Calculated properties

crystal, symmetry, experimental value, theory, result
orthorhombic Sr2Fe4CP3, Amm2, -, r2SCAN, density 5.07 g/cm³; energy relative to the most stable decomposition products 106 meV per atom; cohesive energy (E_coh) 4.55 eV per atom; density of states at the Fermi level 0.32 per eV per atom
rhombohedral BaMo6Se6S2, R-3, -, PBE, density 6.26 g/cm³; cohesive energy (E_coh) 4.91 eV per atom; density of states at the Fermi level 0.71 per eV per atom
Sm3Bi, Pm-3m, -, r2SCAN, density 9.18 g/cm³; energy relative to the most stable decomposition products 130 meV per atom; density of states at the Fermi level 1.16 per eV per atom
chalcopyrite ZnSiAs2, -, "density = 4.715 g/cm³ (chalcopyrite, X-ray)", r2SCAN, density 4.71 g/cm³; energy relative to the most stable decomposition products -106 meV per atom; cohesive energy (E_coh) 3.25 eV per atom